When GaInSc₂O₆ (space group P3̄m1) (uniaxial strain ∥ [112̄0]: +1.5%) is calculated with PET-MAD-S 1.6 (machine-learned potential), the strain energy per atom is 0.483 meV atom⁻¹ and the uniaxial stress (tension positive) is 0.768 GPa.
We ran SevenNet-l3i5+D3(BJ) (machine-learned potential) on KNbCl6 (space group F-43m) (+0.8% biaxial strain in the (001) plane) and found that its strain energy per atom is 0.137 meV atom⁻¹ and its direction-averaged in-plane stress σip (positive for tension) is 0.086 GPa.
We ran EAM (force field) on CoNi3Al4 (space group P4/mmm) (+0.75% biaxial strain in the (001) plane) and found that its strain energy per atom is 0.133 meV atom⁻¹ and its direction-averaged in-plane stress σip (positive for tension) is 0.248 GPa.
We ran GGA-PBE on SnTiCaSrO₆ (space group I4̄) (-1% isotropic strain within the (100) plane) and found that its strain energy per atom is 2.658 meV atom⁻¹ and its direction-averaged in-plane stress σip (positive for tension) is -3.241 GPa.